Q: What does DFT (r2SCAN) give for Y2RhIr3Si4 (No. 115)?
A: The real part of the dielectric function at 633 nm is -2.6 and the optical dielectric constant (imaginary part, 633 nm) is 16.

Task: estimate the DFT (r2SCAN) result for MgAu7 (Fm-3m).
Answer: real part of the dielectric function at 633 nm -12 and optical dielectric constant (imaginary part, 633 nm) 3.3